First-principles data

| Compound | Case | Method | Remark | Result |
|---|---|---|---|---|
| SiF4 adsorbed on Si(100)-(2×1), with one OH and one H on each dimer, and every OH on the same side of the row | coverage 0.85 per nm², intact | r2SCAN+rVV10 | - | adsorbate charge state from Bader charge analysis (net charge, electron gain negative) -0.05 e; VL shift upon adsorption 0.14 eV |
| XeF2 on m-HfO2(-111) bearing 2.3 singly coordinated OH, 2.3 bridging OH and 2.3 molecular H2O per nm² | associative (non-dissociative) adsorption at 0.76 nm⁻² | r2SCAN+rVV10 | at best metastable, as a reacted form is lower in r2SCAN+rVV10 | adsorbate charge state from Bader charge analysis (net charge, electron gain negative) -0.03 e; VL shift upon adsorption 0.01 eV |
| C2H6 adsorbed on bare Mo(110) | coverage 0.89 per nm², intact | r2SCAN+rVV10 | - | adsorbate charge state from Bader charge analysis (net charge, electron gain negative) -0.05 e; ΔΦ_ads -0.46 eV |
| SiH on Ru(10-15) | - | rev-vdW-DF2 | - | sum of net atomic Bader charges over the adsorbate 0.21 e; ΔWF on adsorption, 1.35 nm² per adsorbate 0.01 eV; largest harmonic frequency of the adsorbed species 1354 cm⁻¹ |